orthorhombic Ir2La5Sb [Fmmm], neutral vacancy on the La sublattice (3-fold site), 32-atom cell by DFT-PBEsol => mean density of states in a window of roughly ±0.4 eV centred on EF 0.925 states/eV per atom
Ti3Ni4 [R-3], Pt substituting for Ni (8-fold site), 1 in 16 by DFT-r2SCAN => mean density of states in a window of roughly ±0.4 eV centred on EF 0.788 states/eV per atom